Simulation summary

Compound	Space group	System	Method	Result
Cr2HfZrN4	No. 65	-4.5% isotropic strain within the (001) plane	SevenNet-l3i5 (machine-learned potential)	energy relative to the unstrained cell 56.03 meV/atom; mean in-plane stress, positive in tension -20.00 GPa
LiSrP	P-62m	-	DFT (LDA)	computed band gap 1.1 eV